First-principles data

Within r²SCAN on HSE06 geometries, the bismuth–vacancy pair (Bi_{Ge}–Vac_{Ge}) in germanium (Ge) (at the measured lattice, charge -2, spin 1/2, about Cs symmetry, nucleus: Ge with 3 Ge at 2.44 to 2.45 Å and 1 Bi at 2.73 Å, 4.62 Å from the atom with the most spin, mean of 2 alike) (remark: probably depends on the cell's size; sensitive to the k-mesh; the isotropic part lacks core polarization) is found to have a ⁷³Ge isotropic HF parameter a of -3.36 MHz and a ⁷³Ge dipolar hyperfine constant T (A∥ = a_iso + 2T) of -1.39 MHz.

Y on Ge's site in rutile GeO2 (space group P42/mnm) (charge +1, spin 1, about C2v symmetry, nucleus: Ge with 6 O at 1.83 to 1.98 Å, 1.98 Å from the atom with the most spin, mean of 2 alike) was studied in HSE06 hybrid DFT (remark: the isotropic part lacks core polarization), where its ⁷³Ge isotropic HF parameter a equals 3.56 MHz and its ⁷³Ge dipolar hyperfine constant T (A∥ = a_iso + 2T) equals 0.09 MHz.